Computed values

| formula | space group | system | theory | adsorption energy of CO in the random phase approximation [eV] |
|---|---|---|---|---|
| ScZrN₂ | P4/mmm, No. 123 | (110)-oriented surface | RPA, on RPBE's structures | -0.36 |